Within r2SCAN, RhVO4 (Cmmm) is found to have a wavelength (dip in reflectance) of 690 nm and a reflectance (dip in reflectance) of 36 %.

Within r2SCAN, YNi3Ga2 (P6/mmm) is found to have a mean Bader charge (Y) of 1.71 e, a mean Bader charge (Ni) of -0.56 e and a mean Bader charge (Ga) of -0.02 e.

Ba4Mg(CN2)4F2 (P2_1/c, No. 14) was studied in r2SCAN, where its distance to the next valence band equals 0.03 eV.

Within r2SCAN, Sc10Ga3Te3 (P-62m, No. 189) is found to have a states at Fermi level with spin-orbit coupling of 0.57 per eV per atom.

Zr3Fe3CuGe2 (P-62m, No. 189) was studied in r2SCAN, where its bulk modulus equals 137 GPa.

La5ScAg4 (P4/mmm, No. 123) was studied in r2SCAN, where its shear modulus equals 18.4 GPa, its Young's modulus equals 49.3 GPa, its Poisson ratio equals 0.34, its density equals 6.82 g/cm³, its hydrostatic bulk modulus equals 50.2 GPa and its universal anisotropy index equals 0.46.

CaLaRh (P3m1, No. 156) was studied in r2SCAN+rVV10, where its absorption of a small sphere in water (400 to 700 nm) equals 22 μm²/μm³ and its absorption of a small sphere in water (700 to 1350 nm) equals 6.7 μm²/μm³.

C18H8F2S2 (P2_1/c, No. 14) was studied in r2SCAN+rVV10, where its formation energy equals -0.09 eV/atom.

ZrTiSe3 (C2/m) was studied in r2SCAN, where its largest spin moment within a sphere equals 0.89 μB.

Within r2SCAN+U, CuIrTeO6 (C2/c, No. 15) is found to have a volume of 11.3 Å³/atom.

Within r2SCAN, Ti4MnN2 (Cmcm, No. 63) is found to have a volume of 12.0 Å³/atom.

GTOS (I4/mmm, No. 139) was studied in r2SCAN, where its mean Bader basin volume (Gd) equals 14.4 Å³, its mean Bader basin volume (Ti) equals 7.4 Å³, its mean Bader basin volume (O) equals 14.5 Å³ and its mean Bader basin volume (S) equals 23.6 Å³.

Within HSE06, PtSc6O12 (R-3, No. 148) is found to have a calculated least direct gap of 0.85 eV.

Within r2SCAN, Ca3Hf3MoN8 (R-3m, No. 166) is found to have a mean Bader basin volume (Ca) of 11.8 Å³, a mean Bader basin volume (Hf) of 10.7 Å³, a mean Bader basin volume (Mo) of 9.6 Å³ and a mean Bader basin volume (N) of 15.3 Å³.

Sr3In7Ga2 (Cmmm) was studied in r2SCAN, where its electrons per atom (filled shells, In 5s) equals 1.2, its band centre from the Fermi level (filled shells, In 5s) equals -5.29 eV, its electrons per atom (filled shells, In 5p) equals 2.2, its band centre from the Fermi level (filled shells, In 5p) equals -2.57 eV, its electrons per atom (filled shells, Ga 4s) equals 1.2 and its band centre from the Fermi level (filled shells, Ga 4s) equals -6.57 eV.

Zn2Cr3O8 (P-1, No. 2) was studied in r2SCAN+U, where its energy above hull equals 81 meV/atom and its density equals 5.01 g/cm³.

GdMg2MnH8 (P-3m1, No. 164) was studied in HSE06, where its calculated band gap equals 1.84 eV.

La3Tc2O10 (C2/m, No. 12) was studied in HSE06, where its calculated least direct gap equals 1.15 eV.

BaNiGa (C2/m, No. 12) was studied in r2SCAN+rVV10, where its formation energy equals -0.34 eV/atom.

Within r2SCAN, LiBiPt2O4 (P4/nmm, No. 129) is found to have an electron mass (in the ab plane) of 0.35 m_e and an electron mass (along c) of 0.43 m_e.

Within r2SCAN, KZnBr3·2H2O (P2_1/c, No. 14) is found to have a calculated band gap of 4.43 eV.

Within r2SCAN+rVV10, Na2HgGeS4 (I-4, No. 82) is found to have a hole mass (in the ab plane) of 1.9 m_e and a hole mass (along c) of 2.3 m_e.

Li3Y2NpTe6 (C2/m, No. 12) was studied in HSE06, where its calculated band gap equals 1.22 eV.

Within r2SCAN, indium trinitrate (Cc, No. 9) is found to have an electron density of states mass of 12 m_e, an effective density of conduction states at 300 K of 1e+21 per cm³, a distance to the next conduction band of 0.00 eV, a hole mass of 8.8 m_e, a hole density of states mass of 12 m_e and an effective density of valence states at 300 K of 1.1e+21 per cm³.

Ba7SrPt3 (Cm) was studied in r2SCAN+rVV10, where its resistivity times mean free path along worst axis equals 64.3 ×10⁻¹⁶ Ω m².

Within r2SCAN+rVV10, Cs3Rb2InI6 (C2/m, No. 12) is found to have a formation energy of -1.52 eV/atom.

Within r2SCAN, YTa3Se6 (P6_322, No. 182) is found to have an electron mass (in the ab plane) of 0.80 m_e and an electron mass (along c) of 0.57 m_e.

Within r2SCAN+rVV10, K2PaI8 (C2/m, No. 12) is found to have a calculated band gap with spin-orbit coupling of 0.00 eV.

Within r2SCAN, Sc6Ni2In (Immm, No. 71) is found to have an elastic constant (C44) of 32.6 GPa, an elastic constant (C55) of 31.2 GPa and an elastic constant (C66) of 40.3 GPa.

Within r2SCAN, La2Pd3ZnSb4 (P-4m2, No. 115) is found to have a states at the Fermi level per eV per atom of its element (La 5d) of 0.28, a states at the Fermi level per eV per atom of its element (La 4f) of 0.092, a states at the Fermi level per eV per atom of its element (Pd 4d) of 0.18, a states at the Fermi level per eV per atom of its element (Zn 3d) of 0.008, a states at the Fermi level per eV per atom of its element (Sb 5s) of 0.037 and a states at the Fermi level per eV per atom of its element (Sb 5p) of 0.26.

Within r2SCAN, Ca3Zn2Sn (Cmmm, No. 65) is found to have a mean Bader charge (Ca) of 1.31 e, a mean Bader charge (Zn) of -1.17 e and a mean Bader charge (Sn) of -1.59 e.

Within r2SCAN, AcPdSbH (P3m1) is found to have a formation energy of -0.97 eV/atom.